the gas-phase protolysis Ru(CH3)Cp(CO)2 + HCl → RuCpCl(CO)2 + CH4 by PW6B95-D3(BJ)//ωB97X-D3(BJ) (remark: the same calculation in ωB97M-V missed its lab check on transition metals' reaction enthalpies) → reaction enthalpy at 298 K -104.6 kJ/mol